Calculations on tricarbonyl(trimethylenemethane)ruthenium adsorbed on a full inhibitor layer of (dimethylamino)trimethylsilane (bound by SiMe3(NMe2) → SiC5H14N* + ½ H2; 2.0 per nm²), less one molecule per cell, on clean (100) facet of Cu (1.01 nm² cell) with r²SCAN+rVV10 yield a shortest carbon–copper distance, from the molecule to the surface of 2.00 angstrom, a precursor Ru height relative to the top of the undisturbed layer (highest heavy atom) of -2.4 angstrom and a q_Bader of the adsorbed molecule of -1.10 e.